Simulation summary

formula, system, theory, remark, result
"GaN (wurtzite), La content 33.3% of cation sites", "(0001) film at +3% biaxial strain, one quasi-random Ga32La16N48 cell", r2SCAN+rVV10, -, effective coordination number of gallium 3.9; average bond length of Ga 1.997 Å; effective coordination number of lanthanum 4.1; average bond length of La 2.402 Å; effective coordination number of nitrogen 3.2; average bond length of N 2.038 Å
"layered hexagonal GaN alloyed with Ca and Zr (8.33% and 8.33% of the cation sublattice, respectively), flat layers imposed", "stress-free, one quasi-random Ga40Ca4Zr4N48 cell", r2SCAN+rVV10, -, effective coordination number of gallium 3.6; average bond length of Ga 1.966 Å; effective coordination number of calcium 4.7; average bond length of Ca 2.264 Å; effective coordination number of zirconium 4.5; average bond length of Zr 2.110 Å
"Ga+Nb co-substituted HfO₂ with the tetragonal P42/nmc structure (cation-site fractions: 12.5% Ga, 12.5% Nb)", "stress-free, one quasi-random Hf24Ga4Nb4O64 cell", r2SCAN+rVV10, "the tetragonal cell is distorted, and is tetragonal only on average", effective coordination number of gallium 4.5; average bond length of Ga 1.910 Å; effective coordination number of hafnium 6.3; average bond length of Hf 2.112 Å; effective coordination number of niobium 5.3; average bond length of Nb 1.977 Å
"GaN (wurtzite), In content 16.7% of cation sites", "(0001) film at +3% biaxial strain, one quasi-random Ga40In8N48 cell", r2SCAN+rVV10, -, effective coordination number of gallium 4.0; average bond length of Ga 1.982 Å; effective coordination number of indium 4.0; average bond length of In 2.151 Å; effective coordination number of nitrogen 3.9; average bond length of N 1.999 Å
"lutetium-doped GaN, rocksalt phase, doping level 50% of cation sites", "stress-free, one quasi-random Ga24Lu24N48 cell", r2SCAN+rVV10, -, effective coordination number of gallium 4.9; average bond length of Ga 2.126 Å; effective coordination number of lutetium 5.8; average bond length of Lu 2.305 Å; effective coordination number of nitrogen 5.2; average bond length of N 2.207 Å
"Sr and Hf co-doped wurtzite GaN (12.5% and 12.5% of cation sites, respectively)", "stress-free, one quasi-random Ga36Sr6Hf6N48 cell", r2SCAN+rVV10, -, effective coordination number of gallium 3.9; average bond length of Ga 1.961 Å; effective coordination number of hafnium 4.0; average bond length of Hf 2.056 Å; effective coordination number of strontium 4.1; average bond length of Sr 2.406 Å
layered hexagonal (held flat) Ga0.75Sc0.25N with B on 4.17% of the cation sites, "stress-free, one quasi-random Ga34Sc12B2N48 cell", r2SCAN+rVV10, -, effective coordination number of gallium 3.6; average bond length of Ga 1.956 Å; effective coordination number of scandium 4.5; average bond length of Sc 2.114 Å; effective coordination number of boron 3.0; average bond length of B 1.530 Å
"GaN in the flat-layer P6_3/mmc-type hexagonal structure (planarity imposed), 16.7% of cation sites occupied by La", "clamped to the wurtzite phase's (0001) plane at -2% biaxial strain, one quasi-random Ga40La8N48 cell", r2SCAN+rVV10, -, effective coordination number of gallium 3.3; average bond length of Ga 1.889 Å; effective coordination number of lanthanum 3.7; average bond length of La 2.347 Å; effective coordination number of nitrogen 2.8; average bond length of N 1.894 Å
rock salt GaN with Dy on 16.7% of the cation sites, "stress-free, one quasi-random Ga40Dy8N48 cell", r2SCAN+rVV10, -, effective coordination number of gallium 4.4; average bond length of Ga 2.036 Å; effective coordination number of dysprosium 5.7; average bond length of Dy 2.375 Å; effective coordination number of nitrogen 4.2; average bond length of N 2.061 Å
NaCl-type GaN with 8.33% Mg and 8.33% Si substitution on the cation sublattice, "stress-free, one quasi-random Ga40Mg4Si4N48 cell", r2SCAN+rVV10, -, effective coordination number of gallium 5.9; average bond length of Ga 2.097 Å; effective coordination number of silicon 6.0; average bond length of Si 1.954 Å; effective coordination number of magnesium 6.0; average bond length of Mg 2.172 Å
"ZrO₂ with the monoclinic P21/c structure, Ga acceptors on 6.25% of the cation sublattice, O-site vacancies (1.56%) providing charge compensation", "clamped to the polar phase's (111) plane at +3% biaxial strain, in its own lowest orientation, one quasi-random Zr30Ga2O63 cell", r2SCAN+rVV10, -, effective coordination number of gallium 5.1; average bond length of Ga 1.993 Å; effective coordination number of zirconium 6.6; average bond length of Zr 2.138 Å; effective coordination number of oxygen 3.3; average bond length of O 2.127 Å
GaN in the zinc blende structure with magnesium occupying 4.17% of the cation sites and oxygen 4.17% of the anion sites, "stress-free, one quasi-random Ga46Mg2N46O2 cell", r2SCAN+rVV10, -, effective coordination number of gallium 4.0; average bond length of Ga 1.943 Å; effective coordination number of magnesium 4.0; average bond length of Mg 2.025 Å; effective coordination number of nitrogen 4.0; average bond length of N 1.943 Å
"monoclinic (P21/c) Hf0.5Zr0.5O2 with Y on 6.25% of the cation sites, Ga on 6.25% of the cation sites and compensating vacancies on 3.12% of the O sites", "stress-free, one quasi-random Hf14Zr14Y2Ga2O62 cell", r2SCAN+rVV10, -, effective coordination number of gallium 4.8; average bond length of Ga 1.973 Å; effective coordination number of oxygen 3.3; average bond length of O 2.124 Å
"GaN (wurtzite), La content 8.33% of cation sites", "(0001) film at +1% biaxial strain, one quasi-random Ga44La4N48 cell", r2SCAN+rVV10, -, effective coordination number of gallium 4.0; average bond length of Ga 1.965 Å; effective coordination number of lanthanum 4.1; average bond length of La 2.339 Å; effective coordination number of nitrogen 3.8; average bond length of N 1.971 Å
zb-GaN:B with B on 12.5% of cation sites, "stress-free, one quasi-random Ga42B6N48 cell", r2SCAN+rVV10, -, effective coordination number of gallium 4.0; average bond length of Ga 1.936 Å; effective coordination number of boron 3.9; average bond length of B 1.644 Å; effective coordination number of nitrogen 3.6; average bond length of N 1.863 Å
"layered hexagonal GaN alloyed with Mg and Si (16.7% and 16.7% of the cation sublattice, respectively), flat layers imposed", "stress-free, one quasi-random Ga32Mg8Si8N48 cell", r2SCAN+rVV10, -, effective coordination number of gallium 3.8; average bond length of Ga 1.957 Å; effective coordination number of magnesium 4.5; average bond length of Mg 2.079 Å; effective coordination number of silicon 3.8; average bond length of Si 1.798 Å
"GaN (wurtzite), B content 8.33% of cation sites", "(0001) film at +1% biaxial strain, one quasi-random Ga44B4N48 cell", r2SCAN+rVV10, -, effective coordination number of gallium 4.0; average bond length of Ga 1.948 Å; effective coordination number of boron 4.0; average bond length of B 1.659 Å; effective coordination number of nitrogen 3.7; average bond length of N 1.899 Å
wurtzite GaN with Ca on 16.7% of the cation sites and Ti on 16.7% of the cation sites, "stress-free, one quasi-random Ga32Ca8Ti8N48 cell", r2SCAN+rVV10, -, effective coordination number of gallium 3.9; average bond length of Ga 1.955 Å; effective coordination number of calcium 4.0; average bond length of Ca 2.278 Å; effective coordination number of titanium 3.9; average bond length of Ti 1.926 Å
"GaN (wurtzite), Sc content 37.5% of cation sites", "stress-free, one quasi-random Ga30Sc18N48 cell", r2SCAN+rVV10, -, effective coordination number of gallium 4.0; average bond length of Ga 1.962 Å; effective coordination number of scandium 4.0; average bond length of Sc 2.076 Å; effective coordination number of nitrogen 3.9; average bond length of N 1.997 Å
polar o-Hf₀.₅Zr₀.₅O₂ with 6.25% of the cations replaced by Ga and 1.56% of the O sites left vacant as compensation, "clamped to the polar phase's (001) plane at -2% biaxial strain, in its own lowest orientation, one quasi-random Hf15Zr15Ga2O63 cell", r2SCAN+rVV10, -, effective coordination number of gallium 5.1; average bond length of Ga 1.970 Å; effective coordination number of hafnium 6.7; average bond length of Hf 2.127 Å; effective coordination number of zirconium 6.5; average bond length of Zr 2.135 Å
"GaN in the flat-layer P6_3/mmc-type hexagonal structure (planarity imposed), 16.7% of cation sites occupied by La", "stress-free, one quasi-random Ga40La8N48 cell", r2SCAN+rVV10, -, effective coordination number of gallium 3.5; average bond length of Ga 1.950 Å; effective coordination number of lanthanum 4.4; average bond length of La 2.372 Å; effective coordination number of nitrogen 3.1; average bond length of N 1.956 Å
"anatase TiO₂:Ga,W (2 Ga and 1 W at Ti sites, 8-formula-unit cell)", "lowest arrangement found, stress-free, space group Cm", r2SCAN+rVV10, not checked against measurements, Ga effective coordination number 5.9; maximum atomic displacement of Ga relative to its ideal position 0.05 Å; average W bond length 1.906 Å; shortest W bond length 1.878 Å; W effective coordination number 5.9; maximum atomic displacement of W relative to its ideal position 0.02 Å
m-Hf₀.₅Zr₀.₅O₂ (space group P21/c) with substitutional Al at 3.12% and Ga at 3.12% of cation sites plus charge-compensating vacancies at 1.56% of O sites, "stress-free, one quasi-random Hf15Zr15AlGaO63 cell", r2SCAN+rVV10, -, effective coordination number of gallium 4.8; average bond length of Ga 1.965 Å; effective coordination number of oxygen 3.4; average bond length of O 2.117 Å
wurtzite GaN with Mg on 16.7% of the cation sites and Zr on 16.7% of the cation sites, "(0001) film at 0% biaxial strain, one quasi-random Ga32Mg8Zr8N48 cell", r2SCAN+rVV10, -, effective coordination number of gallium 3.9; average bond length of Ga 1.956 Å; effective coordination number of magnesium 4.0; average bond length of Mg 2.064 Å; effective coordination number of zirconium 3.9; average bond length of Zr 2.064 Å